revTPSS gives a neutral missing Sn atom (next to 2 Ge and 2 Si) in ordered Si₀.₅Ge₀.₃Sn₀.₂ (Imm2) (30-atom cell, from the pure elements) (remark: doubtful: it includes the strain energy of another functional's geometry) a formation energy of 2.0 eV.
DFT (PBEsol) gives Ba₃CaSr₂Fe₂O₁₂ (P4̄) (remark: doubtful) a density of states within about 0.4 eV of the Fermi level of 0.513 states/eV per atom and a spin polarisation near the Fermi level of -52.23 %.
DFT (PBEsol) gives AlGaSb₂O₈ (P2) (remark: doubtful) a hole mass (harmonic mean over directions) of 2.368 m_e.
HISS+SOC gives a (010)-oriented Ga₅PAs₃Sb surface (Cm) (8.1 Å film) a calculated band gap of 1.7 eV.
HISS predicts that Sn substituting for Ag in hcp Ag (P63/mmc) (1 in 36) (remark: doubtful) has a density of states within about 0.4 eV of the Fermi level of 0.217 states/eV per atom.
DFT (r2SCAN) predicts that I substituting for Te (site 1 of 2) in CdZn7S6Te2 (P3m1) (16.7% I) has a lattice constant a of 3.996 Å, a lattice constant c of 26.28 Å, a mean distance from the doped site to its 4 nearest neighbours of 2.814 Å and a change in volume per atom of 1.329 %.
HSE12+SOC gives ZrPtPdIn (F4̄3m) a calculated band gap of 0.0 eV.
HSE12 predicts that a (100)-oriented BaFeRhAs₂ surface (I4̄m2) (7.9 Å film) has a density of states within about 0.2 eV of the Fermi level of 0.239 states/eV per atom, a spin polarisation near the Fermi level of 30.53 % and a largest spin moment on one atom of 3.326 μB.
TM predicts that an Ag substitutional on Rh in BaRh₂Zn (R3̄m) (25% Ag) has a density of states within about 0.4 eV of the Fermi level of 0.616 states/eV per atom.
DFT (PBEsol) gives Al₂Si₂SO₅ (Cm) (remark: doubtful) a mean electron effective mass of 1.27 electron masses.
DFT (r2SCAN) gives a nanosheet of ScOCl an ionization potential of 8.7 eV.
WC gives a (100)-oriented Mg₂HgZnS₄ surface (I4̄2m) (11.3 Å film) an electron affinity of 3.3 eV.
DFT (PBEsol) gives Hf substituting for La in SrLa2S2F4 (I4/mmm) (1 in 10) a substitution energy of 3.1 eV.
OFR2 predicts that a neutral Ga-on-In antisite in In₂Ga₃As₃Sb₂ (I4̄m2) (30-atom cell, from the pure elements) (remark: doubtful: it includes the strain energy of another functional's geometry) has a formation energy of 0.0 eV.
r2SCAN+D4 gives a (100)-oriented Ag₂In surface (Pnma) (11.9 Å film) a surface energy of 1.0 J/m².
HISS gives a (010)-oriented Al₅NAs₄ surface (Cm) (7.7 Å film) a calculated band gap of 2.3 eV.
DFT (r2SCAN) predicts that ScVFe₂ (P4/mmm) has a density of states within about 0.2 eV of the Fermi level of 0.466 states/eV per atom.
optPBE-vdW gives a (001)-oriented CrPd₅Au₆ surface (Immm) (17.9 Å film) (remark: not the ground state) a work function of 5.4 eV.
rev-vdW-DF2 gives Hf₃ZrS₄Te₄ (Pm) a formation energy of -1.3 eV per atom.
hybrid DFT (HSE06) gives the (110) surface of Ge3Si (P21/m) (10.1 Å film, hydrogen-capped) an ionization potential of 4.9 eV.
hybrid DFT (HSE06) predicts that a neutral As-on-Cu antisite in CuIn3As2Se2 (P-4m2) (32-atom cell) has a calculated widest gap near the Fermi level of 0.407 eV and a calculated gap between filled and empty levels of 0.000 eV.
DFT (PBEsol) gives a neutral missing Nb atom in TiTaNb₂Co₈ (P4̄m2) (24-atom cell) a density of states within about 0.4 eV of the Fermi level of 1.435 states/eV per atom, a net spin moment of the cell of 0.001 μB and a largest spin moment on one atom of 0.000 μB.
RS-DDH gives AgCuCdSiTe₄ (I4̄) a calculated widest gap near the Fermi level of 0.971 eV and a calculated gap between filled and empty levels of 0.971 eV.
hybrid DFT (HSE06) gives Ag₂HgSiS₄ (Pmn2₁) a density of 5.269 g/cm³, a mean distance to the nearest neighbour of 2.285 Å, a lattice constant a of 7.699 Å, a lattice constant b of 7.076 Å, a lattice constant c of 6.625 Å and a mean distance from Ag to its 4 nearest neighbours of 2.569 Å.
DFT (LDA) gives a neutral Pb self-interstitial in PbHgZn₂Te₄ (Pmm2) (32-atom cell) a calculated widest gap near the Fermi level of 0.506 eV and a calculated gap between filled and empty levels of 0.506 eV.
DFT (PBEsol) gives the (110) surface of Sc2InAlN4 (P4/mmm) (11.1 Å film) an electron affinity of 3.4 eV.
DFT (r2SCAN) gives a neutral missing S atom (site 2 of 4) in Zn₇S₄Te₃ (R3m) (42-atom cell) a mean outward shift of the defect site's first shell of neighbours of -0.139 Å and a largest shift of a host atom of 0.704 Å.
PET-MAD-S 1.6 (machine-learned potential) gives Pd2SeS (P42) a volume of 19 Å³ per atom.
DFT (PBEsol) gives a Pu substitutional on U in K₄BaU₃O₁₂ (Im3̄m) (1 in 6) (remark: doubtful) a largest spin moment on one atom of 1.786 μB.
hybrid DFT (HSE06) predicts that CoTe (P4/nmm) has a density of states within about 0.2 eV of the Fermi level of 0.661 states/eV per atom and a mean Fermi velocity of 4.509 10⁵ m/s.
hybrid DFT (HSE06) gives NaCaNi₄In₄ (P1̄) a bulk modulus of 62 GPa.
r2SCAN+D3(BJ)-ATM gives Ca₂ScPt₇P₃ (I4̄m2) a density of states within about 0.4 eV of the Fermi level of 0.303 states/eV per atom.